Simulation summary

CuPt-ordered GaAlAs2 [R3m]
functional: r2SCAN
density ρ: 4.48 g cm⁻³
formation energy with respect to competing phases: 3 meV/atom
cohesive energy (E_coh): 3.58 eV atom⁻¹

MgHfO3 [R3c]
functional: r2SCAN
density ρ: 7.36 g cm⁻³
formation energy with respect to competing phases: 35 meV/atom
cohesive energy (E_coh): 6.78 eV atom⁻¹

orthorhombic CsCaI3 [Pnma]
functional: r2SCAN+rVV10
density ρ: 4.11 g cm⁻³
formation energy with respect to competing phases: 15 meV/atom
cohesive energy (E_coh): 3.30 eV atom⁻¹
lab value: density 4.1 g/cm³ (single crystal)

LiBe4P3 [R-3m]
functional: r2SCAN
density ρ: 2.12 g cm⁻³
formation energy with respect to competing phases: 15 meV/atom
cohesive energy (E_coh): 3.81 eV atom⁻¹

Gd15Bi16InO48 [R3]
functional: r2SCAN
density ρ: 8.67 g cm⁻³
formation energy with respect to competing phases: 86 meV/atom
cohesive energy (E_coh): 5.34 eV atom⁻¹

Y2Hf2O7 [Imm2], spin polarization neglected
functional: r2SCAN
density ρ: 7.57 g cm⁻³
cohesive energy (E_coh): 7.53 eV atom⁻¹

Au7PS6 [P213]
functional: r2SCAN
density ρ: 7.89 g cm⁻³
formation energy with respect to competing phases: 74 meV/atom
cohesive energy (E_coh): 3.29 eV atom⁻¹

NbSi15B8P8 [C2]
functional: r2SCANh
density ρ: 2.87 g cm⁻³
formation energy with respect to competing phases: 162 meV/atom